Simulation summary

RPBE predicts that a (010)-oriented film of Cu2Al3 (t_film ≈ 9 Å, surface ∥ parent {331}_cubic, outermost Al → In) has a density of electronic states g(E) within roughly 0.2 eV on either side of the Fermi level of 0.364 states/eV per atom.
DFT-r2SCAN predicts that the (111) surface of fluorite-type CoSi2 (Fm-3m) (12.4 Å film) has a density of electronic states g(E) within roughly 0.2 eV on either side of the Fermi level of 0.491 states/eV per atom.